{"formula": "SnGe3Se2Te2", "sg": "Pm", "case": "neutral Sn-on-Te antisite (6-fold site), 32-atom cell, from the pure elements", "xc": "r2SCAN", "formation energy E_f [eV]": 1.51}
{"formula": "rock-salt ZrN", "sg": "Fm-3m", "case": "neutral Zr vacancy, 32-atom cell, Zr-rich", "xc": "AM05", "remark": "doubtful: it includes the strain energy of another functional's geometry", "formation energy E_f [eV]": 3.88}